- (111)-oriented CdF₂ surface, reaction Cd* + 2 F* + CH4(g) → Cd vacancy + CdF(CH3)(g) + HF(g) at a top Cd atom (originally bonded to 7 F), surface unit cell of 1.50 nm²: rev-vdW-DF2//r²SCAN+rVV10 (remark: r2SCAN+rVV10 missed its lab check on which materials etch) net reaction energy per atom removed 4.17 eV
- amorphous HfO₂ with 6.7 F/nm², reaction Hf* + 4 F* + 4 CH3OH(g) → Hf vacancy + Hf(OCH3)4(g) + 4 HF(g) at a top Hf atom (originally bonded to 5 F and 1 O), surface unit cell of 1.19 nm²: r²SCAN+rVV10 (remark: this method missed its lab check on which materials etch; one patch of a glass that a learned potential made; the surface is metastable, as it has a lower form) net reaction energy per atom removed 6.20 eV
- clean α-Al₂O₃(0001), reaction Al* + 3 HCl(g) + PMe3(g) → Al vacancy holding 3 H + AlCl3(PMe3)(g) at a top Al atom (originally bonded to 3 O), surface unit cell of 1.37 nm²: ωB97M-V//r²SCAN+rVV10 (remark: not checked against measurements) net reaction energy per atom removed -2.80 eV
- LiF(100), reaction Li* + F* + 2 CO(g) → Li vacancy + LiF(CO)2(g) at a top Li atom (originally bonded to 5 F), 1.18 nm² cell: HSE06-D3(BJ)//r²SCAN+rVV10 (remark: not checked against measurements) net reaction energy per atom removed 3.56 eV
- HfF₄ in the amorphous phase, reaction Hf* + 4 F* + 4 Hhfac(g) → Hf vacancy + Hf(hfac)4(g) + 4 HF(g) at a top Hf atom (originally bonded to 6 F), surface unit cell of 1.39 nm²: HSE06-D3(BJ)//r²SCAN+rVV10 (remark: r2SCAN+rVV10 missed its lab check on which materials etch; one site of one small amorphous model) net reaction energy per atom removed 2.20 eV
- (011̄2) face of α-AlF₃ after addition of one AlF₃ formula unit, reaction Al* + 3 F* + Zn(C2H5)2(g) → AlF2(C2H5)(g) + ZnF(C2H5)(g) at the added Al atom (originally bonded to 5 F), surface unit cell of 1.92 nm²: ωB97M-V//r²SCAN+rVV10 (remark: r2SCAN+rVV10 missed its lab check on which materials etch) net reaction energy per atom removed 3.85 eV
- β-ZrF₄(100) slab, reaction Zr* + 4 F* + 3 iPrOH(g) → Zr vacancy + ZrF(OiPr)3(g) + 3 HF(g) at a top Zr atom (originally bonded to 6 F), surface unit cell of 1.54 nm²: RPBE//r²SCAN+rVV10 (remark: r2SCAN+rVV10 missed its lab check on which materials etch) net reaction energy per atom removed 2.22 eV
- (0001)-oriented LaF₃ surface, reaction La* + 3 F* + 3 Hhfac(g) → La vacancy + La(hfac)3(g) + 3 HF(g) at a top La atom (originally bonded to 9 F), surface unit cell of 1.33 nm²: RPBE//r²SCAN+rVV10 (remark: r2SCAN+rVV10 missed its lab check on which materials etch) net reaction energy per atom removed 2.54 eV